Simulation summary

HSE06+D3(BJ) run on monoclinic Bi₂Te₂O in C2/m, No. 12 finished: calculated VBM–CBM gap = 0.36 eV
HSE06 run on SrAg₂GaS₄, (100) slab, around 10 Å in thickness, indices relative to the ordered structure's axes, outermost S exchanged for Se finished: calculated VBM–CBM gap = 0.00 eV
HSE06 run on monoclinic SrRuPb₂O₆ in P2₁/c, No. 14, (001) surface, film thickness 12.4 Å finished: calculated VBM–CBM gap = 0.00 eV
BLYP+U run on orthorhombic Ti₂AlO₅ in Cmcm, No. 63, (001) surface, film thickness 19.3 Å finished: calculated VBM–CBM gap = 0.00 eV